Calculated properties

LAK on r2SCAN geometries predicts that a Ga atom (bonded to 4 O; 3.36 Å from the defect) at interstitial H (charge +1; as a hydroxyl; nearest metals Ga at 2.4 Å, Ga at 2.4 Å, Ga at 2.5 Å, Ga at 2.9 Å and Zn at 3.1 Å) in amorphous oxide of Ga and Zn in the atomic ratio 5:1 (remark: such values missed their lab check; a learned potential made the glass) has a ⁷¹Ga quadrupolar coupling constant C_Q of 26.5 MHz.
LAK on r2SCAN geometries gives a Ga atom (neighbours O at 1.87, 1.89, 1.96, 1.97 and 2.03 Å; nearest metal Ga at 2.97 Å; 3.92 Å from the defect) at an O vacancy (charge +2; the missing O was bonded to 3 Ga; nearest metals Ga at 2.1 Å, Ga at 2.4 Å, Ga at 3.0 Å, Ga at 3.1 Å and Ga at 3.6 Å) in amorphous oxide of In and Ga in the atomic ratio 1:5 (remark: such values missed their lab check; a learned potential made the glass; includes a lasting rearrangement of the glass) a ⁷¹Ga quadrupolar coupling constant C_Q of -13.6 MHz and a quadrupolar asymmetry parameter η$_Q$ of 0.73.
DFT (r2SCAN) predicts that a Ga atom (bonded to 5 O; 2.67 Å from the defect) at interstitial H (charge -1; as a hydroxyl; nearest metals Ga at 2.4 Å, Ga at 2.6 Å, Ga at 2.6 Å, Ga at 2.7 Å and Ga at 2.8 Å) in Ga$_2$O$_3$ (amorphous) (remark: such values missed their lab check; a learned potential made the glass; metals trap two of the electrons; includes a lasting rearrangement of the glass) has a ⁷¹Ga quadrupolar coupling constant C_Q of -24.5 MHz and a quadrupolar asymmetry parameter η$_Q$ of 0.30.
DFT (r2SCAN) predicts that a Ga atom (bonded to 4 O; 2.82 Å from the defect) at an O vacancy holding two H (charge 0; as two H on metals; the missing O was bonded to 3 Ga; nearest metals Ga at 1.8 Å, Ga at 2.1 Å, Ga at 2.2 Å, Zn at 3.4 Å and Ga at 3.5 Å) in amorphous Ga-Zn oxide (Ga:Zn = 2:1) (remark: such values missed their lab check; a learned potential made the glass; the sign means little, as η is near 1) has a ⁷¹Ga quadrupolar coupling constant C_Q of 5.3 MHz and a quadrupolar asymmetry parameter η$_Q$ of 0.95.